According to r2SCAN+rVV10, the etch step (*N)3SiF + HF(g) → (*N)2SiF2 + *NH (HF breaking the Si-N back bond) on β-Si3N4(10-10) surface with 4.5 NH2 groups and 4.5 NH groups per nm² (simulation box with 1.32 nm² in-plane area) has a Si-F distance at the transition state (a bond that the reaction forms) of 2.28 Å, a N-H distance at the transition state (a bond that the reaction forms) of 1.14 Å, a scissile F–H bond length in the transition structure of 1.30 Å, a scissile Si–N bond length in the transition structure of 1.91 Å and a transition-state imaginary frequency ν‡ (lower limit) of 360 cm⁻¹.